Computed values

At the r²SCAN+rVV10 level, a (20-1) slab of C8H4O4Sn in C2 (H (out of HC) termination above HO (out of HCO), C, C (out of HCO), C (out of HC) and C) shows a mean in-plane tensile surface stress of 0.2 N/m. According to r²SCAN, a (510) slab of monoclinic CoGe (Ge termination above Ge and 4 Co) has a mean in-plane tensile surface stress of 1.9 N/m. At the DD-RSH-CAM level, the Se self-interstitial (Se_i) in wurtzite MgSe shows an E(2+/+) - E_VBM of 0.98 eV, an E_CBM - E(2+/+) of 3.65 eV, an E(+/0) - E_VBM of 1.11 eV, an E_CBM - E(+/0) of 3.52 eV, an E(0/2-) - E_VBM of 3.40 eV and an E_CBM - E(0/2-) of 1.23 eV. According to r²SCAN, the (101) surface of SrMgSi in Pnma (ending in SrSi over Sr, from the bulk band edges) has a VBM depth below vacuum of 2.45 eV. At the HSE level, an Y substitutional on Hf paired with a Ti substitutional on Hf (Y_Hf–Ti_Hf) in monoclinic HfO2 in P21/c (remark: shallow levels aren't counted) shows a lowest stable q of -3 e. According to HSE, a (001) slab of Mn1 O6 Se2 in P21/c (O termination above Mn, from the bulk band edges) has a VBM depth below vacuum of 8.69 eV. According to r²SCAN, Cl migration by the interstitial mechanism in ZrO2 in P21/c (monoclinic, charge +1) (remark: The r2SCAN search in 96 sites also met a path whose top is at only about 1.2 eV) has a 2D migration barrier in the (1 0 0) plane of 1.46 eV and an upper bound on the 3D migration barrier of 2.57 eV. According to HSE, F on S's site in Mg3ZnS4 in P-43m (remark: further charges may be stable) has an E(+/-) - E_VBM of 3.40 eV and an E_CBM - E(+/-) of 0.70 eV.